Computed values

AlInSb2 [I-42d], magnesium-on-indium substitution by r2SCAN+rVV10 with HSE06 band edges -> acceptor ionization energy (−/0) 0.03 eV, E_CBM - E(−/0) 1.30 eV
SrSn0.25Zr0.75O3 [I4/mcm], disordered solid solution by r2SCAN (remark: The cell didn't keep the structure that is given, since the atoms of one kind of site moved 0.35 Å together, so its values are those of a distorted form) -> formation energy -3.32 eV per atom
MnTe2 [Pnnm], (100) surface, ending in Te over Mn by r2SCAN -> vertical relaxation of surface tellurium (negative towards the centre of the slab) -0.50 Å
tin disulfide [Fd-3m], cobalt-on-tin substitution by r2SCAN with HSE06 band edges (remark: further charges may be stable) -> E(0/2+) - E_VBM 0.40 eV, E_CBM - E(0/2+) 1.68 eV, acceptor ionization energy (−/0) 0.86 eV, E_CBM - E(−/0) 1.22 eV
orthorhombic Sb2Se3 [Pnma] by r2SCAN+rVV10 -> formation energy -0.29 eV per atom [observed: formation enthalpy = -128.7 kJ/mol (298.15 K)]
(001) C20H12Cd3N14S6 surface [P-1], top layer S (out of NS), then 2 H (out of H2N), C, 2 C, N (out of H2N), CN, H, N (out of NS) and Cd, from the bulk band edges by HSE06 -> ionization energy 6.99 eV
BaNd2CoS5 [I4/mcm], (001) surface, ending in half a plane of S over Nd2S, from the bulk band edges by r2SCAN (remark: 4f levels left out) -> ionization energy 6.01 eV
ZnP4 [P41212], Si on P's site, site 8b at 0.07 0.68 0.8 by HSE06 -> acceptor ionization energy (−/0) 0.01 eV, E_CBM - E(−/0) 1.54 eV
CuSe2Br [P2_1/c] by r2SCAN+rVV10 -> energy of exfoliation 17.6 meV/Å^2, exfoliation energy E_exf 83 meV per atom, monolayer ionization energy 5.67 eV, χ (monolayer) 4.70 eV
Ho2SbO2 [I4/mmm], (001) surface, ending in Ho over 2 O and, on the other side, ending in Sb over Ho by r2SCAN -> average surface formation energy 1.46 J m⁻², mean surface stress (f_xx + f_yy)/2 (tension positive) -0.8 N/m
ZrSe2S [P21/m] by HSE06 -> calculated monolayer bandgap E_g 1.36 eV
Bi2O5Te [Aem2], interstitial oxygen by r2SCAN+rVV10 with HSE06 band edges (remark: further charges may be stable) -> ZPL (h⁺ capture at q = -2) 1.72 eV, relaxation energy for hole capture in charge state -2 0.90 eV, mean energy of the phonons coupled to hole capture by a centre of charge -2 28 meV, classical hole capture barrier (q = -2) 0.19 eV, emission maximum assuming radiative hole capture by a center of charge -2 0.82 eV, full width at half maximum of the emission band at 300 K for hole capture at charge -2 0.53 eV
lead phosphate [C2/c] by r2SCAN+rVV10 -> monolayer ionization energy 5.55 eV, χ (monolayer) 1.46 eV, layer thickness between outermost atomic planes 4.73 Å, stacking period per layer in the parent crystal 6.71 Å, closest atomic contact between neighboring layers 2.73 Å
Ge2AsTe4 [C2/m], (001) surface, ending in Te over As by r2SCAN+rVV10 -> WF 5.08 eV
Sr4RuO6 [R-3c], (11-20) surface, ending in 2 Sr over 2 O, from the bulk band edges by r2SCAN -> ionization energy 2.08 eV
Ta0.476V1.524C [P-3m1], random alloy by r2SCAN -> alloy formation energy relative to the end members 42.8 meV per atom, Ω (regular solution model) 0.354 eV per shared site, crystallographic density D_x 8.40 g cm⁻³, excess volume relative to Vegard's law 1.2 %
Ga4NiY [Cmcm], neutral gallium vacancy, Wyckoff 4c, x = 0, y = 0.57, z = 0.25, gallium-rich by r2SCAN -> defect formation enthalpy ΔH_f 0.92 eV
Ca2Al2Sn2O9 [Pbcn], Sb on Sn's site by r2SCAN with HSE06 band edges -> number of unpaired electrons (q = +1) 0.00, number of unpaired electrons (q = 0) 1, number of unpaired electrons (q = -1) 0.00
(110) melilite-type MnSr2Si2O7 surface, top layer half a plane of Mn, then 2 O, from the bulk band edges by r2SCAN+U -> ionization energy 4.68 eV
Mg2(BO3)F [Pnma], Si on B's site by r2SCAN with HSE06 band edges -> ZPL (h⁺ capture at q = 0) 3.53 eV, relaxation energy for hole capture in charge state 0 1.97 eV, mean energy of the phonons coupled to hole capture by a centre of charge 0 78 meV, lower bound on the Huang–Rhys factor S for hole capture in charge state 0 25.1, classical hole capture barrier (q = 0) 0.31 eV, emission maximum assuming radiative hole capture by a center of charge 0 1.56 eV
orthorhombic copper zinc silicon sulfide, nitrogen-on-sulfur substitution, Wyck. 2a, frac. coords. 0 0.68 0.34, most defect-favoring growth limit by r2SCAN with HSE06 band edges (remark: further charges may be stable) -> energy of defect formation with the Fermi level at the gap centre 1.71 eV
monoclinic ZrO2 [P21/c], C on O's site next to Ca on Zr's site by HSE06 (remark: the host may rearrange around C_O–Ca_Zr(+1)) -> metastable E(0/+) - E_VBM 3.46 eV, metastable donor ionization energy (0/+) 1.74 eV
rock-salt titanium carbide [Fm-3m], Zn as a dilute alloying solute by r2SCAN (remark: it replaces C; with a chemical potential of -0.93 eV for the replaced atom) -> E_sol relative to the pure solute element 2.63 eV
Ga4As3N [P-43m], (100) surface, ending in half a plane of As over 2 Ga by r2SCAN -> surface energy per unit area 0.78 J m⁻²